amorphous InGaZnO4 of low density (5.24 g/cm³), Zn atom (bonded to 4 O at 1.99 to 2.03 Å), defect-free, quenched sample 7 | LAK on r²SCAN geometries (remark: such values missed their lab check; a learned potential made the glass) | zinc-67 quadrupolar coupling C_Q -19.5 MHz